First-principles data

- intermetallic Fe2CoPd (No. 123): WC total magnetic moment per atom 1.95 Bohr magnetons per atom